Relaxed structures from a DFT study of B on C's site next to Mg on C's site in C (Fd-3m)

They can include metastable forms, forms that only their symmetry keeps from distorting, and reference structures, such as a clean host or a free molecule. Many lattices were held, and may come from another functional. Learned potentials proposed many of the starting structures, and made any amorphous part.

A supercell with the defect (1 B, 94 C and 1 Mg atoms, charge +1, net moment 2 μB), relaxed in r2SCAN:
96
Lattice="-7.1196 3.5598 3.5598 -7.1196 -5.3397 1.7799 0 1.7799 8.8994" pbc="T T T"
C -4.004 -2.222 1.338
C -2.214 -0.466 1.339
C -6.68 -4.892 2.233
C -4.898 -3.104 2.234
C -3.119 -1.338 2.227
C -4.889 0.431 2.24
C -1.341 0.442 2.22
C -7.567 -4.004 3.115
C -5.786 -2.221 3.117
C -4.004 -0.46 3.132
C -7.556 -0.442 3.115
C -5.778 1.339 3.118
C -2.202 1.331 3.137
C -10.217 -3.122 4.028
C -6.683 -3.115 4.001
C -8.447 -1.335 4.012
C -4.901 -1.329 4.001
C -6.671 0.445 4.003
C -3.113 0.444 4.008
C -8.456 2.216 4.012
C -4.895 2.224 4.006
C -11.124 -2.225 4.903
C -7.559 -2.225 4.899
C -3.995 -2.191 4.862
C -9.342 -0.446 4.894
C -5.783 -0.448 4.89
C -2.217 -0.437 4.892
C -7.56 1.328 4.889
C -4.002 1.33 4.891
C -5.784 3.114 4.893
C -8.446 -3.115 5.795
C -10.235 -1.335 5.785
C -6.679 -1.33 5.785
C -3.106 -1.311 5.777
C -8.453 0.444 5.78
C -4.895 0.435 5.773
C -1.331 0.449 5.787
C -6.678 2.219 5.776
C -3.118 2.216 5.778
C -5.787 1.308 6.648
C -7.562 -4.006 6.683
C -9.344 -2.227 6.673
C -5.79 -2.208 6.677
C -11.125 -0.444 6.67
C -7.563 -0.445 6.665
C -4.002 -0.441 6.672
C -9.341 1.335 6.663
C -2.225 1.335 6.676
C -7.582 3.108 6.651
C -10.233 0.453 7.542
C -4.909 2.196 7.543
C -6.696 3.992 7.548
C -6.693 -3.096 7.58
C -12.017 -1.336 7.56
C -8.453 -1.334 7.552
C -4.894 -1.33 7.565
C -6.678 0.437 7.557
C -3.115 0.445 7.565
C -8.461 2.223 7.558
C -5.924 2.967 8.322
C -11.127 -2.239 8.436
C -12.911 -0.447 8.438
C -9.325 -0.437 8.422
C -7.578 1.315 8.446
C -7.585 -2.202 8.459
C -5.784 -0.444 8.453
C -4.008 1.326 8.454
C -0.462 1.333 8.478
C -10.208 -1.385 9.309
C -6.678 -1.327 9.347
C -8.445 0.446 9.336
C -4.897 0.444 9.345
C -12.054 0.478 9.311
C -6.689 2.209 9.335
C -8.456 -3.12 9.351
C -3.103 2.201 9.352
B -10.754 -0.079 9.865
C -9.333 -2.234 10.236
C -7.562 -0.441 10.235
C -5.78 1.332 10.23
C -9.306 1.374 10.226
C -7.555 3.126 10.233
C -5.788 -2.201 10.259
C -3.873 2.971 10.38
Mg -11.834 -1.147 10.94
C -8.453 -1.334 11.123
C -6.674 0.449 11.124
C -8.436 2.244 11.129
C -6.684 4.017 11.144
C -10.197 0.484 11.166
C -9.325 -0.444 12.024
C -11.122 1.354 12.025
C -9.342 3.118 12.016
C -13.043 -0.308 12.166
C -12.023 0.468 12.932
C -10.236 2.232 12.912

A supercell with the defect (1 B, 94 C and 1 Mg atoms, charge +1, net moment 2 μB), relaxed in HSE06:
96
Lattice="-7.1196 3.5598 3.5598 -7.1196 -5.3397 1.7799 0 1.7799 8.8994" pbc="T T T"
C -4.005 -2.222 1.339
C -2.214 -0.466 1.339
C -6.68 -4.892 2.233
C -4.898 -3.104 2.235
C -3.119 -1.338 2.227
C -4.889 0.429 2.242
C -1.342 0.443 2.219
C -7.568 -4.004 3.115
C -5.786 -2.221 3.117
C -4.005 -0.46 3.131
C -7.556 -0.442 3.115
C -5.778 1.338 3.118
C -2.202 1.332 3.137
C -10.216 -3.122 4.03
C -6.683 -3.115 4.001
C -8.446 -1.335 4.012
C -4.901 -1.329 4
C -6.671 0.444 4.003
C -3.113 0.444 4.008
C -8.456 2.215 4.012
C -4.895 2.224 4.007
C -11.124 -2.225 4.903
C -7.559 -2.225 4.899
C -3.996 -2.192 4.862
C -9.342 -0.446 4.894
C -5.783 -0.448 4.89
C -2.217 -0.437 4.892
C -7.56 1.328 4.89
C -4.002 1.33 4.89
C -5.785 3.114 4.893
C -8.446 -3.115 5.795
C -10.234 -1.335 5.785
C -6.679 -1.33 5.785
C -3.106 -1.312 5.778
C -8.453 0.444 5.78
C -4.894 0.435 5.773
C -1.332 0.449 5.787
C -6.677 2.219 5.776
C -3.118 2.215 5.778
C -5.787 1.308 6.648
C -7.562 -4.005 6.683
C -9.344 -2.227 6.673
C -5.79 -2.207 6.677
C -11.125 -0.444 6.67
C -7.563 -0.445 6.665
C -4.002 -0.442 6.673
C -9.342 1.335 6.664
C -2.225 1.334 6.676
C -7.582 3.108 6.651
C -10.233 0.453 7.542
C -4.908 2.195 7.542
C -6.697 3.993 7.546
C -6.694 -3.094 7.579
C -12.017 -1.336 7.56
C -8.453 -1.334 7.551
C -4.894 -1.33 7.565
C -6.678 0.437 7.557
C -3.115 0.444 7.565
C -8.461 2.222 7.558
C -5.927 2.964 8.32
C -11.127 -2.24 8.436
C -12.912 -0.447 8.437
C -9.325 -0.438 8.422
C -7.578 1.316 8.446
C -7.585 -2.202 8.459
C -5.784 -0.444 8.454
C -4.008 1.326 8.454
C -0.462 1.332 8.479
C -10.205 -1.386 9.306
C -6.678 -1.327 9.348
C -8.446 0.445 9.336
C -4.897 0.443 9.345
C -12.056 0.481 9.308
C -6.691 2.207 9.337
C -8.456 -3.12 9.351
C -3.102 2.2 9.351
B -10.748 -0.073 9.859
C -9.332 -2.235 10.236
C -7.562 -0.442 10.235
C -5.78 1.332 10.231
C -9.306 1.374 10.226
C -7.555 3.126 10.233
C -5.788 -2.201 10.259
C -3.872 2.97 10.381
Mg -11.831 -1.142 10.935
C -8.453 -1.334 11.123
C -6.674 0.449 11.124
C -8.436 2.244 11.129
C -6.685 4.016 11.146
C -10.194 0.486 11.168
C -9.325 -0.444 12.025
C -11.122 1.354 12.026
C -9.342 3.117 12.017
C -13.045 -0.306 12.169
C -12.022 0.469 12.933
C -10.236 2.232 12.913

A supercell with the defect (1 B, 94 C and 1 Mg atoms, charge +1, net moment 2 μB), relaxed in PBEsol:
96
Lattice="-7.1196 3.5598 3.5598 -7.1196 -5.3397 1.7799 0 1.7799 8.8994" pbc="T T T"
C -4.005 -2.221 1.339
C -2.214 -0.466 1.339
C -6.679 -4.892 2.233
C -4.897 -3.103 2.235
C -3.119 -1.337 2.227
C -4.889 0.431 2.24
C -1.342 0.443 2.219
C -7.568 -4.004 3.114
C -5.786 -2.221 3.117
C -4.004 -0.46 3.132
C -7.556 -0.442 3.115
C -5.778 1.339 3.118
C -2.201 1.331 3.137
C -10.217 -3.122 4.028
C -6.684 -3.115 4
C -8.446 -1.335 4.013
C -4.902 -1.329 4
C -6.67 0.445 4.003
C -3.113 0.444 4.008
C -8.455 2.215 4.012
C -4.895 2.224 4.006
C -11.124 -2.224 4.903
C -7.559 -2.225 4.9
C -3.996 -2.192 4.863
C -9.342 -0.446 4.894
C -5.783 -0.448 4.89
C -2.216 -0.437 4.892
C -7.56 1.327 4.89
C -4.002 1.33 4.89
C -5.784 3.114 4.893
C -8.445 -3.115 5.796
C -10.234 -1.335 5.785
C -6.679 -1.329 5.785
C -3.106 -1.312 5.778
C -8.453 0.444 5.781
C -4.894 0.434 5.772
C -1.331 0.449 5.787
C -6.677 2.219 5.776
C -3.118 2.215 5.777
C -5.787 1.307 6.647
C -7.561 -4.006 6.683
C -9.344 -2.228 6.674
C -5.79 -2.207 6.677
C -11.125 -0.444 6.671
C -7.564 -0.445 6.666
C -4.002 -0.442 6.673
C -9.342 1.335 6.664
C -2.224 1.334 6.676
C -7.583 3.108 6.65
C -10.234 0.453 7.543
C -4.908 2.195 7.542
C -6.696 3.993 7.547
C -6.692 -3.095 7.58
C -12.017 -1.337 7.56
C -8.454 -1.334 7.552
C -4.894 -1.33 7.565
C -6.678 0.437 7.558
C -3.115 0.444 7.565
C -8.461 2.223 7.558
C -5.927 2.963 8.316
C -11.127 -2.241 8.435
C -12.912 -0.447 8.437
C -9.328 -0.438 8.424
C -7.579 1.315 8.446
C -7.586 -2.201 8.46
C -5.784 -0.444 8.453
C -4.008 1.326 8.453
C -0.462 1.333 8.479
C -10.207 -1.39 9.307
C -6.678 -1.327 9.348
C -8.446 0.445 9.337
C -4.897 0.444 9.345
C -12.058 0.48 9.309
C -6.689 2.209 9.336
C -8.455 -3.121 9.35
C -3.103 2.201 9.351
B -10.746 -0.072 9.857
C -9.333 -2.235 10.236
C -7.563 -0.441 10.235
C -5.78 1.332 10.231
C -9.306 1.374 10.226
C -7.554 3.126 10.233
C -5.788 -2.2 10.26
C -3.87 2.97 10.381
Mg -11.836 -1.146 10.938
C -8.454 -1.334 11.123
C -6.675 0.449 11.124
C -8.435 2.245 11.13
C -6.682 4.016 11.144
C -10.195 0.486 11.17
C -9.325 -0.444 12.025
C -11.122 1.354 12.026
C -9.342 3.118 12.017
C -13.045 -0.303 12.17
C -12.022 0.469 12.933
C -10.235 2.233 12.913

A supercell with the defect (1 B, 94 C and 1 Mg atoms, charge +1, net moment 2 μB), relaxed in RPBE:
96
Lattice="-7.1196 3.5598 3.5598 -7.1196 -5.3397 1.7799 0 1.7799 8.8994" pbc="T T T"
C -4.005 -2.222 1.339
C -2.214 -0.466 1.339
C -6.68 -4.892 2.233
C -4.897 -3.103 2.235
C -3.119 -1.338 2.227
C -4.89 0.432 2.24
C -1.342 0.443 2.219
C -7.568 -4.004 3.114
C -5.786 -2.221 3.117
C -4.004 -0.46 3.131
C -7.557 -0.442 3.115
C -5.778 1.338 3.118
C -2.202 1.331 3.137
C -10.218 -3.122 4.028
C -6.684 -3.116 4.001
C -8.447 -1.335 4.013
C -4.902 -1.329 4
C -6.671 0.445 4.003
C -3.113 0.444 4.008
C -8.456 2.215 4.012
C -4.895 2.224 4.006
C -11.124 -2.225 4.903
C -7.559 -2.225 4.899
C -3.996 -2.192 4.862
C -9.342 -0.446 4.894
C -5.783 -0.448 4.89
C -2.216 -0.437 4.892
C -7.56 1.327 4.89
C -4.002 1.33 4.89
C -5.784 3.114 4.893
C -8.446 -3.115 5.795
C -10.235 -1.335 5.785
C -6.679 -1.33 5.785
C -3.106 -1.312 5.778
C -8.453 0.444 5.78
C -4.894 0.434 5.773
C -1.331 0.449 5.787
C -6.677 2.219 5.776
C -3.118 2.215 5.778
C -5.787 1.308 6.648
C -7.561 -4.006 6.683
C -9.344 -2.228 6.674
C -5.79 -2.208 6.677
C -11.125 -0.444 6.671
C -7.564 -0.445 6.666
C -4.002 -0.442 6.673
C -9.342 1.335 6.664
C -2.225 1.334 6.676
C -7.582 3.108 6.651
C -10.234 0.453 7.543
C -4.908 2.196 7.543
C -6.695 3.993 7.548
C -6.692 -3.096 7.58
C -12.017 -1.337 7.56
C -8.453 -1.334 7.552
C -4.894 -1.33 7.565
C -6.677 0.437 7.558
C -3.115 0.444 7.565
C -8.461 2.223 7.559
C -5.925 2.965 8.32
C -11.128 -2.24 8.436
C -12.911 -0.447 8.438
C -9.327 -0.437 8.424
C -7.578 1.315 8.446
C -7.585 -2.202 8.459
C -5.784 -0.444 8.454
C -4.008 1.326 8.454
C -0.462 1.333 8.479
C -10.207 -1.388 9.308
C -6.678 -1.327 9.348
C -8.446 0.445 9.337
C -4.898 0.444 9.345
C -12.056 0.479 9.31
C -6.689 2.209 9.337
C -8.455 -3.12 9.351
C -3.103 2.201 9.351
B -10.745 -0.07 9.856
C -9.333 -2.235 10.236
C -7.563 -0.442 10.235
C -5.78 1.332 10.231
C -9.306 1.373 10.226
C -7.555 3.126 10.233
C -5.788 -2.201 10.259
C -3.874 2.972 10.379
Mg -11.833 -1.142 10.935
C -8.454 -1.334 11.123
C -6.675 0.449 11.124
C -8.436 2.244 11.13
C -6.683 4.016 11.144
C -10.196 0.485 11.169
C -9.326 -0.444 12.024
C -11.122 1.353 12.026
C -9.342 3.117 12.017
C -13.044 -0.307 12.168
C -12.022 0.468 12.932
C -10.235 2.232 12.913
